Computed values

DD-PBE0 on r2SCAN geometries predicts that an added Na atom in a-GeSe (Fermi energy at midgap) (remark: not checked against measurements; a learned potential made the glass) has a q of the most stable charge state of 1 e.

r2SCAN+rVV10 gives the band of the wag of NH2 bonded to two Mo (mixed with the twist of NH2 bonded to two Mo; the lower in wavenumber of 2 such; one mode per cell) at the reacting site after the step N2H4 → NH2* + NH2* (N2H4 dissociates at its N-N bond) on clean Mo(110) (cell area 1.1 nm²) (remark: the product may have lower forms) a participation of the named motion in the band of 70 %.

optB88-vdW//rev-vdW-DF2 gives the reaction AlH2(dmap)* → AlH2* + dmap* on Al/Cu-terminated η2-CuAl(001) (axes b < c < a) (dmap: 1-dimethylamino-2-propoxide) (remark: the same calculation in rev-vdW-DF2 missed its lab check) an energy barrier for the surface reaction from the adsorbed initial state of 1.69 eV and an apparent activation energy relative to the gas-phase reactant of -1.03 eV.

r2SCAN on r2SCAN+rVV10 geometries gives a surface N atom (bonded to H and 2 Si, and to Zr of the adsorbate; 0.8 Å below the adsorbate-free surface's top heavy atom) beside intact adsorbed ZrCl4 on amorphous Si3N4 surface with F and NH densities of 4.3 and 4.3 nm⁻², respectively (at a coverage of 0.86/nm²) (remark: one small patch, and a learned potential made the glass; the surface is metastable, as it has a lower form) a N Bader charge (ground state) of -1.95 e and a Bader charge on N in the core-hole state, including the charge of the hole of -1.58 e.

RPBE//rev-vdW-DF2 predicts that Ir(cyclo[C(CH2)CHCHCHCH]) adsorbed on Ir(211) precovered with 3.7 O per nm² (1.09 nm² cell) (remark: the same calculation in rev-vdW-DF2 missed its lab check on clean surfaces; an adsorbate's ring lies on the surface, and has nearly left its metal; it binds differently on the clean surface) has a change in E_ads with respect to the pristine surface (positive = less strongly bound) of 0.81 eV.

PBE0-D3(BJ) on r2SCAN+rVV10 geometries predicts that the reaction Si-O + H2S → Si-SH + H-O of one molecule with one Si-O bond in Si2N2O glass (attacked Si centre linked to 3 O and 1 N, at one 1.63 Å bond selected for a low-lying TS and product, leaving O shared by 2 Si at an angle of 120°) (remark: a learned potential made the glass; the attacked bond doesn't fully break) has a theoretical gamma-point energy gap of the simulation cell at the TS geometry of 5.97 eV and a theoretical cell bandgap at the Γ point after the reaction of 5.89 eV.

RPBE//rev-vdW-DF2 gives SiH3CH3* → SiH2CH3* + H* on the Si-terminated NiSi2(111) surface with 5.2 CH3/nm² preadsorbed (surface cell area 1.15 nm²) (remark: not checked against measurements) a reaction energy E_rxn, non-interacting separate adsorbates of -0.07 eV.

HSE gives a vacant O site near the interface of orthorhombic-phase Hf0.5Zr0.5O2(100) on amorphous Al2O3 (3.4 Å deep in the a-Al2O3 layer measured from interface 1, bonded to 3 Al) (remark: one site in one model; this method missed its lab check) an a_iso (27Al, atom with the most spin, q = +1) of 600.9 MHz.

r2SCAN+rVV10 predicts that a C atom (bonded to 3 H and N; one of 2 alike) of intact adsorbed SiMe3(NMe2) on bixbyite In2O3 exposing an adsorbate-free (111) plane (at a coverage of 0.56/nm²) has a d(C–H) of 1.09 angstrom, a d(C–N) of 1.48 angstrom and a perpendicular height above the outermost heavy atom of the adsorbate-free substrate of 1.5 angstrom.

HSE06 on r2SCAN geometries gives an O atom (bonded to 2 In and 1 Zn; 3.68 Å from the defect) at an O vacancy (charge 0; the missing O was bonded to 3 In; nearest metals In at 2.0 Å, In at 2.3 Å, In at 2.6 Å, Zn at 3.2 Å and Zn at 3.3 Å) in amorphous In-Zn oxide (In:Zn = 1:1) (remark: such values missed their lab check; a learned potential made the glass; it may ionize in a larger cell) a nuclear quadrupole coupling constant C_Q of ¹⁷O of 5.31 MHz.

r²SCAN gives a Zn atom (neighbours O at 1.86 and 2.00 Å; H at 1.64 Å; nearest metal Ga at 2.74 Å; 1.59 Å from the defect) at an O vacancy holding one H (charge 0; as H on metal; the missing O was bonded to 2 Ga and 1 Zn; nearest metals Zn at 1.6 Å, Ga at 1.9 Å, Ga at 2.7 Å, Zn at 2.8 Å and Zn at 3.6 Å) in InGaZnO4 (amorphous, low density, 5.24 g/cm³) (remark: a learned potential made the glass; this form is never the stable one in HSE06) a s-projected atomic spin population (PAW sphere) of 0.001 electrons, a p-electron spin moment of the atom within its PAW sphere of 0.036 electrons and a d contribution to the atomic spin moment inside the PAW sphere of 0.022 electrons.

HSE predicts that a Sn–Sn defect pair (SnHf–SnHf) in monoclinic HfO2 (charge +1, spin 1/2, about C1 symmetry, nucleus: Sn with 7 O at 2.03 to 2.36 Å, part of the defect, 2.17 Å from the atom with the most spin) has a net spin within the atom's Voronoi cell of -0.006 electrons, a s-projected spin magnetization within the atom's PAW sphere of -0.003 electrons, an atomic p spin population ρ_p (PAW sphere) of -0.006 electrons, an integrated d spin density inside the atomic PAW sphere of -0.002 electrons and a f-electron spin density integrated over the atomic PAW sphere of 0.001 electrons.

DD-PBE0 on HSE06 geometries gives an Al–H defect pair (Al_{Ge}–H_{i}) in hexagonal GeO2 (charge +1, spin 1/2, about C1 symmetry, nucleus: O with 1 Al at 1.82 Å and 1 Ge at 1.83 Å, with the most spin) (remark: HSE06, which gave the structure, may spread the hole too far) a ¹⁷O isotropic hyperfine coupling constant of -59.5 MHz, an A_dip(¹⁷O) (A∥ = A_iso + 2A_dip) of -131 MHz, a ¹⁷O quadrupole coupling constant of -13.7 MHz and a net spin within the atom's Voronoi cell of 0.876 electrons.

HSE predicts that La on Zr's site next to W on Hf's site in HfZrO4 [Pc] (polar orthorhombic phase, Hf and Zr in alternate (001) planes, charge -2, spin 3/2, about C1 symmetry, nucleus: O with 1 Hf at 2.05 Å, 1 W at 2.11 Å, 1 Zr at 2.18 Å and 1 La at 2.83 Å, 2.11 Å from the atom with the most spin) (remark: the sign means little, as η is near 1) has a ¹⁷O quadrupole coupling constant of -1.97 MHz and a quadrupolar asymmetry parameter η_Q of 0.99.

r²SCAN gives vacancy-mediated Os diffusion in HfC [Fm-3m, cubic] (Hf-site substitutional–vacancy pair, vacancy also on the Hf site) (remark: not checked against measurements; a lower path may be missing; activation energies built on it missed their lab check) a 3D migration barrier of 5.12 eV and an E_saddle,max (solute hops) − E_min (solute–vacancy pair) of 4.94 eV.

r2SCAN+rVV10 gives a regular Si-N bond close to the interface between nitrided SiO2 and polar-face 4H-SiC (0.3 Å into the amorphous SiO2 from interface 1, the Si face, (0001), of 4H-SiC against nitrided SiO2, total charge 0, reaction: Si-N + NH3 → Si-NH2 + H-N) (remark: one path at one site in one model; not checked against measurements) a reaction energy ΔE_r (E_FS − E_IS) of 2.17 eV.